Computed values

Within a mean-field microkinetic model on optB88-vdW//rev-vdW-DF2 (worse than guessing on published processes), thermal ALD of IrAl on Al/Ir-terminated IrAl(110) from IrCp(CO)2, then AlH3(N(CH3)3) (doses: 10 Pa for 2 s then 100 Pa for 10 s, with 5 s purges) (remark: this model missed its lab check; the model has no sink for the precursor's carbon, so any that stays limits growth; the cycles deposit an excess of the co-reactant's metal, off the film's composition, with solid C favoured; the co-reactant alone keeps depositing its own metal) is found to have a net Al growth per cycle (300 °C) of 460000 atoms/nm² and a net Ir growth per cycle (300 °C) of 0.22 atoms/nm².

ABC-type thermal ALD of Al₃Ti (A = TiBr₄, B = Al(N(CH₃)₂)3, C = H₂) on Al₃Ti(110) with Al termination (doses: 10 Pa for 2 s then 100 Pa for 10 s then 100 Pa for 10 s, with 5 s purges) was studied in a mean-field microkinetic model on RPBE//rev-vdW-DF2 (worse than guessing on published processes) (remark: this model missed its lab check; saturation is unsure, as dense layers rebuild the surface; no growth of Al3Ti, with solid TiC favoured; that may be false, as this functional puts deposition too far uphill), where its net Al growth per cycle (100 °C) equals -0.020 atoms/nm² and its net Ti growth per cycle (100 °C) equals -0.0069 atoms/nm².

thermal ALD of RuAl on Al-terminated RuAl(100) from Ru(EtCp)2, then Al(CH3CH(CH2)CH3)3 (doses: 10 Pa for 2 s then 100 Pa for 10 s, with 5 s purges) was studied in a mean-field microkinetic model on rev-vdW-DF2 (worse than guessing on published processes) (remark: this model missed its lab check; depends on steps whose barriers are unknown; the model has no sink for the precursor's carbon, so any that stays limits growth; the cycles deposit an excess of the co-reactant's metal; the co-reactant alone keeps depositing its own metal), where its net Al growth per cycle (100 °C) equals 26 atoms/nm², its net Ru growth per cycle (100 °C) equals 0.00 atoms/nm², its net Al growth per cycle (200 °C) equals 12000 atoms/nm², its net Ru growth per cycle (200 °C) equals 0.00 atoms/nm², its net Al growth per cycle (300 °C) equals 710000 atoms/nm² and its net Ru growth per cycle (300 °C) equals 0.00 atoms/nm².

Within a mean-field microkinetic model on RPBE//rev-vdW-DF2 (worse than guessing on published processes), thermal ALD of RhAl on Al/Rh-terminated RhAl(110) using RhCl₃ and then Al(C₂H₅)₃ (doses: 10 Pa for 2 s then 100 Pa for 10 s, with 5 s purges) (remark: this model missed its lab check; growth from the precursor alone may be false; saturation is unsure, as dense layers rebuild the surface; self-limited growth, off the film's composition, with solid C favoured; not yet steady) is found to have a net Al growth per cycle (100 °C) of 0.00 atoms/nm² and a net Rh growth per cycle (100 °C) of 0.70 atoms/nm².

Within a mean-field microkinetic model on RPBE//rev-vdW-DF2 (worse than guessing on published processes), thermal ALD of CoAl on Al/Co-terminated CoAl(110) from Co(acac)3, then Al(CH3CH(CH2)CH3)3 (doses: 10 Pa for 2 s then 100 Pa for 10 s, with 5 s purges, acac: acetylacetonate) (remark: this model missed its lab check; the model has no sink for the precursor's carbon, so any that stays limits growth; no growth of CoAl; that may be false, as this functional puts deposition too far uphill) is found to have a net Al growth per cycle (100 °C) of 0.00 atoms/nm², a net Co growth per cycle (100 °C) of 0.00 atoms/nm², a net Al growth per cycle (200 °C) of 0.00 atoms/nm², a net Co growth per cycle (200 °C) of 0.00 atoms/nm², a net Al growth per cycle (300 °C) of 0.00 atoms/nm² and a net Co growth per cycle (300 °C) of 0.00 atoms/nm².

Within a mean-field microkinetic model on optB88-vdW//rev-vdW-DF2 (worse than guessing on published processes), thermal ALD of CuAl2 on Al-terminated θ-CuAl2(001) from [Cu(iPr-amd)]2, then Al(C2H5)3 (doses: 10 Pa for 2 s then 100 Pa for 10 s, with 5 s purges, iPr-amd: N,N'-diisopropylacetamidinate) (remark: this model missed its lab check; the precursor already loosens a ligand as it lands; the model has no sink for the precursor's carbon, so any that stays limits growth; saturation is unsure, as dense layers rebuild the surface; no growth of CuAl2, with solid AlN favoured; that may be false, as this functional puts deposition too far uphill) is found to have a net Al growth per cycle (100 °C) of 0.00 atoms/nm², a net Cu growth per cycle (100 °C) of 0.00 atoms/nm², a net Al growth per cycle (200 °C) of 0.00 atoms/nm² and a net Cu growth per cycle (200 °C) of 0.00 atoms/nm².

Within a mean-field microkinetic model on optB88-vdW//rev-vdW-DF2 (worse than guessing on published processes), thermal ALD of TiAl on Al-terminated γ-TiAl(110) from Ti(CH3)Cl3, then Al(CH3)3 (doses: 10 Pa for 2 s then 100 Pa for 10 s, with 5 s purges) (remark: this model missed its lab check; growth from the precursor alone may be false; the model has no sink for the precursor's carbon, so any that stays limits growth; saturation is unsure, as dense layers rebuild the surface; no growth of TiAl, with solid TiC favoured; that may be false, as this functional puts deposition too far uphill; not yet steady) is found to have a net Al growth per cycle (100 °C) of 0.00 atoms/nm² and a net Ti growth per cycle (100 °C) of 0.017 atoms/nm².

thermal ALD of Al3Sc on Al/Sc-terminated Al3Sc(111) from ScI3, then Al(N(CH3)2)3, then H2 (doses: 10 Pa for 2 s then 100 Pa for 10 s then 100 Pa for 10 s, with 5 s purges) was studied in a mean-field microkinetic model on optB88-vdW//rev-vdW-DF2 (worse than guessing on published processes) (remark: this model missed its lab check; saturation is unsure, as dense layers rebuild the surface; no growth of Al3Sc, with solid ScN favoured; that may be false, as this functional puts deposition too far uphill; not yet steady), where its net Al growth per cycle (400 °C) equals -0.063 atoms/nm² and its net Sc growth per cycle (400 °C) equals 0.024 atoms/nm².

Within a mean-field microkinetic model on optB88-vdW//rev-vdW-DF2 (worse than guessing on published processes), thermal ALD of Al₃Ta on Al-terminated Al₃Ta(110) using Ta(CH₃)₃Cl₂ and then Al(C₂H₅)₃ (doses: 10 Pa for 2 s then 100 Pa for 10 s, with 5 s purges) (remark: this model missed its lab check; growth from the precursor alone may be false; the model has no sink for the precursor's carbon, so any that stays limits growth; saturation is unsure, as dense layers rebuild the surface; growth, off the film's composition, with solid C favoured; the co-reactant alone keeps depositing its own metal) is found to have a net Al growth per cycle (200 °C) of 38 atoms/nm² and a net Ta growth per cycle (200 °C) of 3.1 atoms/nm².